Computed values

HSE06 on r²SCAN geometries gives an added cobalt atom in amorphous SiOₓ at x = 1.5 (charge +1, Fermi level at mid-gap, mean over cells' lowest sites) (remark: not checked against measurements; the glass is a bond-switching model; this method may prefer other sites) a solution energy relative to a free cobalt atom of -0.81 eV.

r²SCAN+rVV10 on rescaled r²SCAN geometries gives the bound Cl–vacancy pair, with the vacancy on the Al site, in tetragonal niobium trialuminide (I4/mmm, No. 139) (the lowest of the inequivalent Al sites, Cl next to 4 Nb and 8 Al, including the vacancy's formation, Cl taken from HCl with release of H2, removed Al referred to the pure element) (remark: not checked against measurements) an E<sub>sol</sub> (no ZPE) of 3.86 eV and a dissolution energy with r2SCAN zero-point correction of 3.84 eV.

DD-PBE0 on r²SCAN geometries gives an excess Mo atom in non-crystalline ZrSiO<sub>4</sub> (charge 0, mean over cells' lowest sites) (remark: not checked against measurements; a learned potential made the glass) a solution energy relative to a free molybdenum atom of -1.50 eV.

PBEsol on r²SCAN geometries gives a Zn-on-C substitution in trigonal tungsten hemicarbide (P-31m, No. 162) (the lowest of the inequivalent sites, rich limits set by the pure elements or spontaneous vacancies, ignoring other compounds) (remark: not checked against measurements) a dissolution energy of Zn from bulk Zn (W-rich) of 4.14 eV and a dissolution energy of Zn from bulk Zn (C-rich) of 4.35 eV.

optB86b-vdW on r²SCAN geometries predicts that a Ca-on-W substitution in hexagonal tungsten monocarbide (P-6m2, No. 187) (rich limits set by the pure elements or spontaneous vacancies, ignoring other compounds) (remark: not checked against measurements; may not be converged with the cell's size) has a dissolution energy of Ca from bulk Ca (W-rich) of 5.48 eV and a dissolution energy of Ca from bulk Ca (C-rich) of 4.99 eV.

r²SCAN on r²SCAN+rVV10 geometries gives one Cl2 molecule in SiO<sub>2</sub> (amorphous, ordinary density, from bond switching) (at one cell's lowest site, centred 2.88 Å from the nearest atom of the undisturbed glass, closest contact Cl to O 3.10 Å) (remark: not checked against measurements; the glass is a bond-switching model) a solution energy (relative to the free gas, negative if bound) of -0.08 eV.

r2SCAN meta-GGA gives substitutional La in hexagonal zirconium (P6<sub>3</sub>/mmc, No. 194) (remark: not checked against measurements) a heat of solution of La from bulk lanthanum of 0.78 eV.

r2SCAN meta-GGA predicts that an Ag-on-Al substitution in cubic platinum dialuminide (Fm-3m, No. 225) (rich limits set by the pure elements or spontaneous vacancies, ignoring other compounds) (remark: not checked against measurements) has a dissolution energy of Ag from bulk Ag (Pt-rich) of 0.29 eV and a dissolution energy of Ag from bulk Ag (Al-rich) of 1.74 eV.

r2SCAN meta-GGA gives a Bi-on-C substitution in hexagonal molybdenum monocarbide (P-6m2, No. 187) (remark: not checked against measurements) a heat of solution of bismuth (references: bulk Bi, diamond-phase carbon) of 10.09 eV.

RPBE on r²SCAN geometries gives a Mg-on-Rh substitution in orthorhombic rhodium monosilicide (Pnma, No. 62) (remark: not checked against measurements) a dissolution energy of Mg with elemental bulk Mg and Rh as reference states of 1.94 eV.

PBEsol on r²SCAN geometries gives an excess Co atom in non-crystalline Y<sub>2</sub>Si<sub>2</sub>O<sub>7</sub> (charge +3, Fermi level at mid-gap, mean over cells' lowest sites) (remark: not checked against measurements; a learned potential made the glass) an insertion energy relative to bulk Co of 3.90 eV and a solution energy relative to a free cobalt atom of -1.92 eV.

PBE0-D3(BJ) on r²SCAN+rVV10 geometries gives one Ar atom in silicon-rich hydrogenated amorphous silicon nitride (SiN:H) with 13% H (modelled as Si52N56H16) (at one cell's lowest site, centred 2.57 Å from the nearest atom of the undisturbed glass, closest contact Ar to H 2.66 Å) (remark: not checked against measurements; the glass is a bond-switching model) a solution energy (relative to the free gas, negative if bound) of -0.19 eV.

r2SCAN meta-GGA predicts that a Cr-on-Mo substitution in orthorhombic molybdenum mononitride (Pnma, No. 62) (remark: not checked against measurements; the perfect host can distort, which makes this less sure) has a dissolution energy of Cr with elemental bulk Cr and Mo as reference states of 0.01 eV.

optB86b-vdW on r²SCAN geometries gives an interstitial Au atom in orthorhombic titanium monosilicide (Pnma, No. 62) (remark: not checked against measurements; it pushes an atom of Si off its site) a heat of solution of Au from bulk gold of 4.19 eV.

r2SCAN meta-GGA predicts that a Nb-on-Pd substitution in hexagonal dipalladium silicide (P-62m, No. 189) (the lowest of the inequivalent sites) (remark: not checked against measurements) has a dissolution energy of Nb with elemental bulk Nb and Pd as reference states of 0.85 eV.

r²SCAN+rVV10 on r²SCAN geometries gives an extra Rh atom in amorphous SiO2 with one OH group to six Si (charge +1, Fermi level at mid-gap, mean over cells' lowest sites) (remark: not checked against measurements; the glass is a bond-switching model) an insertion energy relative to bulk Rh of 3.15 eV and a solution energy relative to a free rhodium atom of -2.63 eV.